crystal; symmetry; case; functional; remark; result
amorphous mixed oxide of indium, gallium and zinc in the atomic proportions 1:3:6; -; "Zn atom (bonded to 4 O; 3.32 Å from the defect) at an O vacancy (charge +2; the missing O was bonded to 2 In, 1 Ga and 1 Zn; nearest metals In at 2.0 Å, Zn at 2.2 Å, Ga at 2.3 Å, In at 2.7 Å and Zn at 3.3 Å)"; DFT (r2SCAN); "not checked against measurements; a learned potential made the glass; includes a lasting rearrangement of the glass; without the cell's charged background, about 0.2 eV higher per unit of positive charge; with the core hole its sign may differ"; "initial-state Zn 1s core-level binding energy shift relative to the Zn average in the defect-free film 0.03 eV; initial-state contribution to the Zn 1s binding energy shift, referenced to the same atom with no defect present 0.09 eV"
YSi; Cmcm, No. 63; N at an interstitial site; DFT (r2SCAN); -; "defect relaxation volume (192-site supercell) 5.1 Å3; nearest defect atom–Si distance 1.92 angstrom; Bader net charge of the nitrogen atom forming the defect -1.94 e"
ordered Hf₀.₅Zr₀.₅O₂; P2₁, No. 4; Ta on the Hf site, ordered phase of the alloy; DFT (r2SCAN); the spin is unsure; "m_loc(Ta), q = -1, PAW-sphere projection 1.09 Bohr magnetons; m_loc(Ta), q = -2, PAW-sphere projection 0.50 Bohr magnetons"
CaF2; Fm-3m; S on F's site; DFT (r2SCAN); -; "nearest-neighbour S–F distance, charge state +1 1.93 angstrom; sulfur displacement from the lattice site in the +1 charge state 0.06 angstrom; nearest-neighbour S–Ca distance, charge state 0 2.58 angstrom; sulfur displacement from the lattice site in the 0 charge state 0.02 angstrom; nearest-neighbour S–Ca distance, charge state -1 2.49 angstrom; sulfur displacement from the lattice site in the -1 charge state 0.00 angstrom"
gaseous W(NEtMe)6; -; -; PBE0-D3(BJ); -; "molecular dipole 0.16 D; HOMO energy level -5.52 eV; calculated HOMO-LUMO energy gap 4.37 eV; E_ZPVE 1756.0 kJ/mol; entropy at 298 K and standard pressure 853 J/(mol K); harmonic vibrational frequency of the most intense IR band 2978 cm⁻¹"
reaction of adsorbed Mo(NH)Br₃ to form adsorbed Mo(HBr)NBr₂ at the molybdenum/nitrogen-terminated (001) face of beta-phase Mo₂N; -; -; harmonic transition-state theory on optB88-vdW//rev-vdW-DF2; "the same calculation in rev-vdW-DF2 missed its lab check on barriers; the program warned about an electronic state"; "log₁₀ of the forward rate constant k_f (s⁻¹) at 200 °C -12.9; log₁₀ of the forward rate constant k_f (s⁻¹) at 300 °C -8.1; log₁₀ of the forward rate constant k_f (s⁻¹) at 400 °C -4.8"
aqueous conversion of [Ce(C2H3O2)(OH)(H2O)5]⁺ (distorted dodecahedral, doublet, ligand bound by 2 carboxyl O) to [Ce(C2H3O2)(OH)(H2O)4]⁺ (pentagonal bipyramidal, doublet, ligand bound by 2 carboxyl O); -; "balanced by liquid water; ligand, in any protonation state: acetate"; PBE0-D3(BJ)/SMD//B3LYP-D4 with no outer waters; not checked against measurements; ΔG⦵ at 25 °C -4.2 kJ/mol
hydroxylated bixbyite In2O3(111), with 3.4 bridging OH per nm²; -; "Hf atom (in C6H18HfN3; bonded to 3 N, and to 2 O of the surface) of the adsorbed product of the step O-H* + Hf(NMe2)4 → O-Hf(NMe2)3* + HNMe2, coverage 0.56 per nm²"; HSE06 ΔSCF on r²SCAN+rVV10 geometries; "its lab check passed, but had no case like this; its calibration, in a metal, may not carry over; the product may have lower forms; less sure for a transition metal in a compound"; Hf 4f7/2 binding energy (referenced to the vacuum level of the adsorbate-free surface, calibrated to one measured line) 19.61 eV
pristine α-Al₂O₃(0001); -; "etch step *Al + *OH + HBr(g) → *Al-Br + H2O(g) (HBr turning OH into H2O; once the site has reacted with 1 HBr), simulation cell of 1.37 nm²"; rev-vdW-DF2//r²SCAN+rVV10; not checked against measurements; "adsorption energy E_ads before reaction (negative = exothermic) -0.93 eV; E_rxn (non-interacting products minus non-interacting reactants) 0.47 eV; E(adsorbed products) − E(separated reactants) -0.98 eV; desorption energy of the gas-phase product 1.44 eV"
the reaction Zr(N(CH3)2)2(Cp)* → Zr(N(CH3)2)(Cp)* + N(CH3)2* on Si-terminated ZrSi2(021) (axes c < a < b); -; -; harmonic transition-state theory on rev-vdW-DF2; "this method missed its lab check on barriers; the barrier may be far too high, as the path may not begin at the reactant's lowest pose"; "log₁₀ of the forward rate constant k_f (s⁻¹) at 200 °C 9.8; log₁₀ of the forward rate constant k_f (s⁻¹) at 300 °C 10.4; log₁₀ of the forward rate constant k_f (s⁻¹) at 400 °C 10.8; log10 of the site-normalized backward rate constant in s⁻¹ at unit coverages, 300 °C 2.7"
vacuum-separated ZrO₂ (010) slab containing 6 cation planes and constructed from the non-centrosymmetric orthorhombic structure (space group Pca2_1); -; polar c axis, coverage of 1 NH₃ per 27 Å² on each face; r²SCAN+rVV10; "not checked against measurements; sensitive to the arrangement of H; the k-mesh can miss a band edge"; E_ea relative to the bulk conduction-band edge (mean of both sides) 1.29 eV
bond cleavage in isolated PdO⁻ to give Pd + O⁻; -; -; ωB97M-V//ωB97X-D3(BJ); "not checked against measurements; unsure, as CCSD(T) disagrees"; energy change on dissociation at 0 K 2.08 eV
α-cristobalite SiO2(101) with 4.9 Cl per nm²; -; reaction aniline → NHPh* + H* (by N-H scission, opening one of the surface's Si-O bonds), 1.63 nm² cell; rev-vdW-DF2//r²SCAN+rVV10; not checked against measurements; adsorbed-product state energy with respect to the isolated reactants 0.76 eV
wurtzite GaN; P63mc; interstitial Ni, charge +1, spin 1/2, about Cs symmetry, nucleus: N with 4 Ga at 1.94 to 2.07 Å and 1 Ni at 1.98 Å, 1.98 Å from the atom with the most spin, mean of 2 alike; PBEsol on HSE06 geometries; -; "¹⁴N Fermi contact hyperfine constant 6.41 MHz; ¹⁴N anisotropic hyperfine constant b (A∥ = a + 2b) 3.38 MHz; C_Q(¹⁴N) 1.21 MHz; site spin magnetisation (Voronoi-cell integration) 0.058 electrons"
reaction TiCpCl* → Ti(Cp)* + Cl* on Si-terminated C49-TiSi2(021) (axes a < c < b); -; -; harmonic transition-state theory on rev-vdW-DF2; "this method missed its lab check on barriers; the saddle has no imaginary mode on a rigid slab; the surface itself rearranges; the barrier may be far too high, as the path may not begin at the reactant's lowest pose"; log10 of the site-normalized backward rate constant in s⁻¹ at unit coverages, 300 °C 5.0
appearance of F⁺ from gaseous WOF₂ under electron impact (co-products: WOF + 2 e⁻); -; -; PBE0-D3(BJ)//ωB97X-D3(BJ); not checked against measurements; thermodynamic threshold (T = 0 K) 23.31 eV